Nb$_5$V$_2$C$_3$N$_4$ (No. 44), +1.2% biaxial strain in the (001) plane by PET-OMAD-S (machine-learned potential) -> V/N 10.4 Å^3/atom
Fe$_2$Co$_3$Pt (No. 65) by EAM (force field) -> V/N 11.4 Å^3/atom